crystal; symmetry; method; magnetic moment per atom [μB per atom]
MnFe5Al4; No. 123; r2SCAN; 1.32